First-principles data

[HISS] tetragonal ordered Mo0.5W0.5O2 (space group P4/mmm, tetragonal): magnetization M = 0.67 μB/atom
[PBEsol+SOC] orthorhombic NiRuCoAl (space group Pmmm, orthorhombic): magnetization M = 0.62 μB/atom